## Ni6MgAs4 in P-6m2, hexagonal
r2SCAN meta-GGA results
Fermi-level DOS projected onto Ni 3d orbitals (per eV per Ni atom): 0.60
Fermi-level DOS projected onto As 4s orbitals (per eV per As atom): 0.055
Fermi-level DOS projected onto As 4p orbitals (per eV per As atom): 0.36